First-principles data

When Pd$_{4}$B [Pm] is calculated with DFT-r2SCAN, the theoretical density is 10.88 g/cm3, the energy relative to competing phases is 30 meV per atom, the cohesive energy is 4.73 eV/atom and the Fermi-level density of states is 0.37 per eV per atom.

When MnCaSbO$_{7}$ [P$\bar{3}$] is calculated with r2SCAN+U+rVV10, the G is 25 GPa and the elastic modulus (E) is 64 GPa.

We ran DFT-r2SCAN on Sn$_{2}$GeO$_{6}$ [Pbcn] and found that its theoretical density is 6.86 g/cm3 and its cohesive energy is 4.86 eV/atom.

We ran a learned potential, on a structure that the potential relaxed and DFT didn't on CsV8MoSn6Sb5 [Cmmm] and found that its mean atomic volume of the structure optimised with a machine-learned potential and not with DFT is 22.64 Å^3/atom, its E$_{f}$ (MLIP energy and geometry, not DFT-relaxed) is -0.228 eV/atom and its energy relative to competing phases from a machine-learning potential, on a geometry optimized with the potential but not with DFT is 24 meV per atom.